Simulation summary

## PtCo2Si6 (Immm)
PET-OMat-S (machine-learned potential) results
cell volume per atom: 13.9 Å^3/atom

## Si8GeC5Sn2 (P3m1, No. 156)
r²SCAN results
cell volume per atom: 15.4 Å^3/atom

## InAlN2 (I-42d, No. 122)
MACE-MPA-0 (machine-learned potential) results
cell volume per atom: 12.9 Å^3/atom

## SiGe3 (P-4m2, No. 115)
PBEsol results
cell volume per atom: 22.2 Å^3/atom